Computed values

compound & space group & system & method & remark & result \\
\hline
AlF$_3$/α-AlF$_3$(01$\bar{1}$2) with one AlF$_3$ unit added & - & ligand transfer F* + AlCl3 → Cl* + AlFCl2, which hands Cl to the added Al atom (originally bonded to 5 F), 1.92 nm² supercell & RPBE//r2SCAN+rVV10 & r2SCAN+rVV10 missed its lab check on barriers; a higher saddle may lie on the way; a lower path may exist; the barrier may be largely the molecule's release from another site & ΔE‡ relative to the adsorbed state 1.20 eV; transition state energy with respect to the separated reactants 0.24 eV; reverse activation energy from the adsorbed products 0.75 eV \\
alpha-Al$_2$O$_3$ & R$\bar{3}$c, rhombohedral & silicon-gallium pair ($\mathrm{Si_{Al}}$–$\mathrm{Ga_{Al}}$), spin-1/2 center with charge 0 and roughly C3 symmetry & HSE06 & this charge is never the stable one & total spin population on the Al atoms 0.03 electrons; total spin population on the Ga atoms 0.45 electrons; total spin population on the O atoms 0.53 electrons; total spin population on the Si atoms 0.00 electrons \\
clean (001) face of TiSi$_2$ in the C54 structure & - & C atom (bonded to 2 H, O and C; one of 4 alike) of intact adsorbed Si(OEt)4, adsorbate coverage of 0.64 per nm² & PBEsol ΔSCF on r2SCAN+rVV10 geometries & its lab check passed, but had no case like this; the thin slab distorts; the surface is metastable, as it has a lower form & BE(C 1s) relative to the Fermi edge with single-line experimental calibration 286.55 eV \\
NiSi$_2$ & Fm$\bar{3}$m, cubic & nitrogen interstitial ($\mathrm{N_{i}}$), ground-state configuration, N adjacent to 2 Si and 1 Ni, N$_2$ gas as the N reservoir & RPBE on rescaled r2SCAN geometries & not checked against measurements & solution energy E$_{sol}$ excluding zero-point energy 1.81 eV; impurity solution energy after r2SCAN zero-point correction 1.85 eV \\
AlSb & F$\bar{4}$3m, cubic & interstitial Cu at the Sb core of the 30° Shockley partial, Burgers vector 1/6⟨112⟩, line along ⟨110⟩, glide plane (111), core structure: glide set, with its core atoms paired along the line, one defect per 17.5 Å of line & r2SCAN & this method missed its lab check in Si; the clean core has a lower form, which was corrected for; includes the potential of a charged line, which depends on the cell & dislocation binding energy for a Fermi level 0.14 eV above the valence band maximum, positive if attractive 0.10 eV; dislocation binding energy for a Fermi level 0.78 eV above the valence band maximum, positive if attractive 1.38 eV \\
adjacent Nb_W–P_Se complex in free-standing monolayer 2H-WSe$_2$ & - & - & dielectric-dependent range-separated hybrid r2SCAN & depends on the cell's size; such values missed their lab check & transition level ε(0/1-) measured from the VBM 0.84 eV; transition level ε(0/1-) measured down from the CBM 1.73 eV; ε(0/-1) vs. vacuum -4.92 eV \\
hydroxylated α-quartz SiO$_2$(0001) (9.7 geminal OH/nm²) & - & Si atom (in Cl5Si2; bonded to 3 Cl and Si) of the adsorbed product of the step O-H* + Si2Cl6 → O-Si(SiCl3)Cl2* + HCl (SiCl3 = trichlorosilyl), adsorbate coverage of 0.70 per nm² & r2SCAN+rVV10 & the product may have lower forms & d$_{min}$(Si–Cl) 2.03 Å; longest Si–Cl bond length 2.05 Å; length of the Si–Si bond 2.34 Å; height relative to the topmost heavy atom of the surface before adsorption 3.0 Å \\
glassy InGaZnO$_4$ & - & Zn atom (bonded to 4 O; 3.39 Å from the defect) at an O vacancy with one H 2.3 Å away (charge +1; as H on metal; the missing O was bonded to 1 In, 1 Ga and 2 Zn; the metals nearest to the vacant site are Ga at 2.0 Å, Zn at 2.2 Å, Zn at 2.4 Å, In at 3.0 Å and Ga at 3.1 Å) & r2SCAN & not checked against measurements; a learned potential made the glass; without the cell's charged background, about 0.2 eV higher per unit of positive charge; with the core hole its sign may differ & initial-state Zn 1s binding energy relative to the average for zinc in the defect-free film 0.37 eV; initial-state zinc 1s core-electron binding energy minus that of the same atom without the defect 0.15 eV \\
single Bi adatom on the Ta(100) surface & - & - & RPBE & the same calculation in r2SCAN+rVV10 missed its lab check on metal adatoms & atomic adsorption energy with respect to the isolated atom (negative means binding) -4.262 eV \\
reaction Mo(CH2CHCH2)Cp(CO)2* → MoCp(CO)2* + CH2CHCH2* on Mo(321) precovered with 10.8 NH per nm² & - & supercell area of 1.67 nm² & harmonic transition-state theory on rev-vdW-DF2 & this method missed its lab check on clean surfaces' barriers; only an estimate, as no saddle converged; may be too fast, as any rise to the separated fragments isn't counted & log10(reaction probability per collision from the gas) at 300 °C, site blocking by the layer ignored -10.5 \\
Ga$_3$AlP$_4$ & P$\bar{4}$3m, cubic & platinum interstitial ($\mathrm{Pt_{i}}$), atomically ordered alloy, growth limit most favourable to defect formation, platinum chemical potential of -1.29 eV measured from the element & r2SCAN with HSE06 band edges & a lower state may be missing; the defect may not keep this charge in a larger cell; an unsure finite-size correction; not checked against measurements & formation energy E$_f$ of the defect with charge +3 for a Fermi level at the top of the valence band 3.38 eV \\
reaction Ru(CH$_2$CHCHCH$_2$)(CO)$_3$* + O* → Ru(CH$_2$CHCHCH)(CO)$_3$* + OH* on Ru(0001) precovered with 10.1 O per nm² & - & supercell area of 1.59 nm² & r2SCAN+rVV10//rev-vdW-DF2 & the same calculation in rev-vdW-DF2 missed its lab check on clean surfaces' barriers; the clean surface's cell may differ in width; it binds differently on the clean surface & ΔΔE_TS (covered − clean, each vs. gas phase) 2.71 eV \\
O interstitial near the amorphous HfO$_2$/amorphous InGa$_3$Zn$_2$O$_8$ interface & - & 3.4 Å from interface 2 in a-HfO$_2$, coordinated by 2 Hf and 1 O in the +2 charge state and by 3 Hf in the -2 charge state & HSE06 & one site in one model; a metastable level; includes a wider rearrangement of the stack; not converged with the cell's size; this method missed its lab check; includes rebonding & vertical CTL (+1 → 0) referenced to the VBM of a-InGa$_3$Zn$_2$O$_8$ 3.31 eV; reorganization energy in the final charge state, q = +1 → 0 1.77 eV; ΔQ = (Σ m$_i$ ΔR_i²)^½ between charge states +1 and 0 22.7 amu^½ Å \\
amorphous La2Hf2O7 & - & reaction Hf-O + H2 → Hf-H + H-O of one molecule with one Hf-O bond, at one 2.15 Å bond picked for a low transition state and for a low product, with the attacked Hf bonded to 6 O, and the leaving O to 2 Hf and 2 La at angles of 90°, 123° and 126° to the bond & transition-state theory on r2SCAN+rVV10 & not checked against measurements; a learned potential made the glass; other bonds change too; may be several orders of magnitude too high; the search is unsure in glasses with a metal; no tunnelling or back reaction & log10 of the rate constant in s⁻¹ from the pre-reaction complex at 25 °C 11.9 \\
hydroxylated monoclinic HfO$_2$($\bar{1}$11) surface (2.3 terminal OH/nm², 2.3 bridging OH/nm²) & - & surface O atom (bonded to H and 3 Hf; donating an H bond to Cl; 1.2 Å below the adsorbate-free surface's top heavy atom) beside reacted WCl6 (split into Cl5W (on Hf and O) and Cl (on Hf)), adsorbate coverage of 0.76 per nm² & r2SCAN on r2SCAN+rVV10 geometries & other products may be lower & atoms-in-molecules (AIM) charge on O in the ground state -1.36 e; Bader charge on core-ionised O, counting the hole's positive charge -0.89 e \\
HfZrO$_4$ & P$\bar{1}$, triclinic & strontium dopant on a zirconium site ($\mathrm{Sr_{Zr}}$), alloy with an ordered atomic arrangement & DD-RSH-CAM & - & transition level ε(1+/0) measured from the VBM 1.57 eV; transition level ε(1+/0) measured down from the CBM 4.96 eV; transition level ε(0/2-) measured from the VBM 1.97 eV; transition level ε(0/2-) measured down from the CBM 4.56 eV \\
Ni & Fm$\bar{3}$m, cubic & free-standing 0.99 nm diameter [110] nanowire, periodic cell containing 18 atoms & r2SCAN on rescaled PBEsol geometries & this method missed its lab check on elements' work functions & work function Φ 4.55 eV \\
diamond cubic Si & Fd-3m & Au on Si's site next to Te on Si's site, charge 0, spin 1/2, about Cs symmetry, nucleus: Si with 4 Si at 2.36 to 2.37 Å, 5.9 Å from the atom with the most spin, mean of 2 alike & HSE06 & the isotropic part lacks core polarization & A$_{iso}$(²⁹Si) -29.7 MHz; anisotropic part b of the silicon-29 hyperfine interaction (where A∥ = a + 2b) -4.39 MHz \\
gas-phase reaction [La(OMe)3]2 → 2 La(OMe)3 & - & - & a collision-limit estimate on CCSD(T)//PBE0-D3(BJ) & not checked against measurements & log10 k$_∞$ (s⁻¹), upper bound, 300 °C -1.2; log10 k$_∞$ (s⁻¹), upper bound, 400 °C 1.8 \\
β-Ga2O3 & C2/m & N on O's site next to interstitial Li, charge +1, spin 1/2, on the O site with 3 Ga at a mean 1.87 Å, about C1 symmetry, nucleus: Li with 4 O at 1.74 to 2.22 Å and 2 Ga at 2.30 to 2.36 Å, part of the defect, 4.63 Å from the atom with the most spin & HSE06 & - & smallest-magnitude principal value of the ⁷Li hyperfine tensor -0.08 MHz; A(⁷Li) principal value (middle in magnitude) -0.12 MHz; largest-magnitude principal value of the ⁷Li hyperfine tensor 0.87 MHz \\
InAlP$_2$ & P$\bar{4}$m2, tetragonal & nickel dopant on an aluminum site ($\mathrm{Ni_{Al}}$) & r2SCAN & - & unpaired-electron count n$_{unp}$ at a net charge of 0 3; unpaired-electron count n$_{unp}$ at a net charge of -1 2; unpaired-electron count n$_{unp}$ at a net charge of -2 1; m$_{loc}$(Ni), q = 0, PAW-sphere projection 1.28 μ_B; m$_{loc}$(Ni), q = -1, PAW-sphere projection 1.22 μ_B; m$_{loc}$(Ni), q = -2, PAW-sphere projection 0.70 μ_B \\
cluster of 5 Pd atoms on the bare RuAl(110) surface & - & lowest-energy structure found, unreacted with the surface & RPBE & the same calculation in r2SCAN+rVV10 missed its lab check & energy gain per atom on clustering of isolated adatoms (positive if clustering is favourable) 0.08 eV; single-atom removal energy, referenced to an isolated adatom on the surface 0.20 eV; mean adsorption energy per atom relative to free atoms (positive = exothermic) 3.34 eV; fragmentation energy, N → 3 + 2 atoms, both fragments adsorbed 0.33 eV \\
the reaction dmap* + HCOOH* → Hdmap* + HCOO* on Cu(111) & - & Hdmap: 1-dimethylamino-2-propanol, dmap: 1-dimethylamino-2-propoxide & harmonic transition-state theory on r2SCAN+rVV10//rev-vdW-DF2 & the same calculation in rev-vdW-DF2 missed its lab check on barriers; no saddle, as the path falls straight to the products & lg(k$_f$/s⁻¹) at 200 °C, site-normalised, unit coverages 11.9; lg(k$_f$/s⁻¹) at 300 °C, site-normalised, unit coverages 12.0; lg(k$_f$/s⁻¹) at 400 °C, site-normalised, unit coverages 12.0; 300 °C reverse rate constant per site at unit coverages, log10(k/s⁻¹) 11.7 \\
added B atom in a-Ta$_4$N & - & starting positions at the largest voids, after relaxation, mean over sites & r2SCAN & this method missed its lab check; a learned potential made the glass; single hops understate the barrier to diffusion & lowest single-hop migration barrier 1.75 eV; E$_{sol}$(TS) of the lowest-barrier hop, ref. bulk B 0.45 eV \\